Computed values

| Crystal | Case | Functional | Remark | Result |
|---|---|---|---|---|
| CH3NH on Al/Ni-terminated NiAl(110) | - | rev-vdW-DF2 | - | shortest bond from adsorbate N to surface Al 1.93 Å; shortest bond from adsorbate N to surface Ni 2.06 Å; C-H bond length within the adsorbate 1.10 Å; C-N bond length within the adsorbate 1.48 Å; N-H bond length within the adsorbate 1.03 Å |
| atomic N adsorbed on amorphous Al2O3 with 7.2 F per nm² | coverage of 0.90 nm⁻² | r²SCAN+rVV10 | one small patch, and a learned potential made the glass; the surface is metastable, as it has a lower form; a bond of the surface opens | shortest bond from adsorbate N to surface Al 1.90 Å; shortest bond from adsorbate N to surface O 1.34 Å |
| NH2 adsorbed on the clean Al(111) surface | adsorbed without dissociation, 0.91/nm² | vdW-DF2 | - | shortest bond from adsorbate N to surface Al 2.03 Å |
| SiMe3(NHSiMe3) adsorbed on bare AlN(10-10) | adsorbed without dissociation, 0.59/nm² | r²SCAN+rVV10 | at best metastable, as a reacted form is lower in r2SCAN+rVV10 | shortest bond from adsorbate N to surface Al 2.09 Å; shortest hydrogen bond (N-H···N, from the adsorbate's H to the acceptor) 2.01 Å; largest change in Si-N bond length on adsorption 0.085 Å; largest change in N-H bond length on adsorption 0.045 Å; largest change in C-H bond length on adsorption 0.018 Å |